Simulation summary

AuCu (space group Pm-3m), -2.4% biaxial strain in the (001) plane
functional: DFT-PBEsol
DOS near E_F (about ±0.2 eV): 0.304 states/eV per atom
Fermi velocity averaged over the Fermi surface: 10.57 10⁵ m/s
mean biaxial stress (tension positive): 0.815 GPa

tetragonal BiPt4Ag4 (space group I4/mmm)
functional: DFT (r2SCAN)
theoretical density: 15.21 g/cm³
average distance from each atom to its closest neighbor: 2.785 Å
a-axis length: 8.585 Å
unit cell dimension c: 4.208 Å
average distance from the Pt site to its 12 nearest neighbors: 2.875 Å

rhombohedral AgCaTeBr (space group R-3m), at the lattice parameters of CaAgTeI
functional: rev-vdW-DF2
hole effective mass (harmonic mean over directions): 0.539 m0

hexagonal PuNaCO5 (space group P6_3/mmc), biaxial ε_∥ = +2.4%, (11-20) plane
functional: PBE0
net magnetization: 0.38 μB/atom

trigonal Ni2Fe7 (space group P-3m1), biaxial ε_∥ = +1.2%, (0001) plane
functional: rVV10
strain energy per atom: 3.964 meV/atom
mean biaxial stress (tension positive): 4.515 GPa

monoclinic Al3BNP3 (space group Cm), biaxial ε_∥ = +2%, (010) plane
functional: PET-MAD-S 1.6 (machine-learned potential)
strain energy per atom: 9.044 meV/atom
mean biaxial stress (tension positive): 4.484 GPa

α-O
functional: rev-vdW-DF2
remark: doubtful: a reported test of magnetic order or of stability may not show what is said of it
net magnetization: 1.00 μB/atom

Li7TaO6 (space group R3), +1% biaxial strain in the (10-10) plane
functional: r²SCAN-L
remark: doubtful
electron effective mass: 2.71 m0

orthorhombic CN (space group Pnnm)
functional: rSCAN
calculated VBM–CBM gap: 4.22 eV

orthorhombic K4Au2PBi (space group Amm2), +2% uniaxial strain parallel to [100]
functional: LMBJ
electron effective mass: 0.49 m0

orthorhombic VPbS3 (space group Cmc2_1), ferromagnetic (001) planes stacked antiferromagnetically
functional: LC-ωPBE
calculated VBM–CBM gap: 5.92 eV

tetragonal LaO2 (space group I4_1/amd)
functional: MS1
remark: doubtful: a missing or small moment may come from starting with too little spin, or none
DOS near E_F (about ±0.2 eV): 1.267 states/eV per atom
E − E(C2/m): 530.0 meV/atom

monoclinic BiAu6Ag2Sb (space group C2)
functional: DFT (r2SCAN)
DOS near E_F (about ±0.2 eV): 0.349 states/eV per atom

cubic perovskite NpBaO3
functional: DFT (r2SCAN)
enthalpy of formation: -3.35 eV/atom

orthorhombic SnAuBa (space group Pnma)
functional: DFT-PBEsol
remark: without LO-TO splitting
highest-frequency Γ mode without LO–TO splitting: 140 cm-1

tetragonal CuNiZrSi2 (space group I-4m2)
functional: r²SCAN+rVV10
DOS near E_F (about ±0.2 eV): 0.259 states/eV per atom